Calculated properties

## Fe/Rh(110) (single adatom)
RPBE results
remark: the same calculation in r2SCAN+rVV10 missed its lab check on barriers
Ea for hopping along the fast-diffusion direction: 0.409 eV
surface migration energy by the hopping mechanism, second easiest direction: 1.268 eV
activation energy for adatom exchange with a surface atom: 0.678 eV